Computed values

Compound; Symmetry; System; Theory; Remark; Energy relative to the I41md order [meV/atom]
orthorhombic MoGeO4; Pmmm; -; CHGNet 0.3.0 (machine-learned potential); -; 26.39
tetragonal WSiO4; I41md; Imm2 configuration; r²SCAN; doubtful: a label or description may not fit the structure that was computed; -0.005